Computed values

a PtO₂/SnSe₂ heterobilayer was studied in r²SCAN+rVV10 with HSE06 band edges (remark: this method failed a lab check: barrier for holes), where its VBO (SnSe₂ relative to PtO₂) equals 1.57 eV. Within r²SCAN+rVV10 with HSE06 band edges, the 1L GaSe/Rh(100) interface (remark: this method failed a lab check: a barrier's change between two contacts, against spectra) is found to have an electron barrier height of 1.08 eV and a hole barrier height of 1.91 eV. orthorhombic Ti₆Zn₅In [Immm, No. 71] was studied in r²SCAN, where its modulus of rigidity (G) equals 64 GPa and its tensile modulus equals 161 GPa. the SnF₃(100) [Fm-3m]/TbNiSb(110) [F-43m] heterojunction, lattice match 3 was studied in r²SCAN+rVV10 with HSE06 band edges (remark: 4f levels left out), where its VBO (SnF₃ relative to TbNiSb) equals -2.81 eV and its CBO (SnF₃ relative to TbNiSb) equals 0.712 eV. Within r²SCAN+rVV10 with HSE06 band edges, a LaOBr/ZrSeS heterobilayer (remark: this method failed a lab check: barrier for holes) is found to have a VBO (ZrSeS relative to LaOBr) of 1.64 eV. Ni₃S₂(01-12) [R32]/Nb(110) [Im-3m] was studied in r²SCAN+rVV10, where its work of separation equals 3.68 J/m², its shortest interatomic distance across the interface equals 2.46 angstrom and its work function difference (Ni₃S₂ minus Nb) equals 0.380 eV. LaTe(100) [Fm-3m]/CdS(110) [F-43m] was studied in r²SCAN+rVV10, where its shortest interatomic distance across the interface equals 2.74 angstrom and its interfacial dipole equals -1.50 eV. Im-3m Na(100) on Pm-3m TaIr3(100) was studied in r²SCAN+rVV10, where its work of separation equals 1.95 J/m², its shortest interatomic distance across the interface equals 2.86 angstrom and its work function difference (Na minus TaIr₃) equals -2.33 eV. Within r²SCAN+rVV10, I4/mmm In(110) on Fm-3m NdSb(100) is found to have a work of separation of 0.839 J/m², a shortest interatomic distance across the interface of 3.02 angstrom and a work function difference (In minus NdSb) of 0.0651 eV. Within r²SCAN+rVV10, I4/mmm TiGa3(001) on C2/m Ni3Sn4(001) is found to have a work of separation of 2.48 J/m², a shortest interatomic distance across the interface of 2.36 angstrom and a work function difference (TiGa₃ minus Ni₃Sn₄) of -0.198 eV. Fm-3m Au(110) on I-43m Li3NbO4(110), fit 2 was studied in r²SCAN+rVV10, where its shortest interatomic distance across the interface equals 2.20 angstrom and its interfacial dipole equals 1.04 eV. CuBr(110) [F-43m]/Si(100) [Fd-3m], lattice match 2 was studied in r²SCAN+rVV10, where its shortest interatomic distance across the interface equals 2.29 angstrom.